{"formula": "ZrPt2Se6", "sg": "P-3m1", "case": "+1.2% biaxial strain in the (0001) plane", "xc": "rev-vdW-DF2", "density of states within about 0.2 eV of the Fermi level [states/eV per atom]": 0.169, "energy relative to the unstrained cell [meV/atom]": 3.008, "mean in-plane stress, positive in tension [GPa]": 1.833}